| compound | symmetry | case | theory | theoretical energy gap [eV] |
|---|---|---|---|---|
| Sr2CaO3 | P-3m1 | +2.4% biaxial strain in the (0001) plane | HSEsol | 4.72 |
| GaVC2 | P3m1 | +2% biaxial strain in the (0001) plane | r2SCAN | 0.00 |